crystal; case; functional; remark; core-level Zn 2p binding-energy shift (relative to its element's mean in the defect-free film) [eV]
a-InGaZnO4 model prepared by cooling at 3 K/ps; "Zn atom (neighbours O at 1.96, 2.01, 2.07, 2.15 and 2.16 Å; nearest metal Ga at 2.71 Å; 2.9 Å from the defect) at interstitial H (charge +1; as a hydroxyl; nearest metals In at 2.6 Å, Zn at 2.6 Å, In at 2.6 Å, Ga at 2.7 Å and Zn at 2.9 Å)"; r2SCAN ΔSCF; "not checked against measurements; a learned potential made the glass; includes a lasting rearrangement of the glass; without the cell's charged background, about 0.2 eV higher per unit of positive charge"; -0.19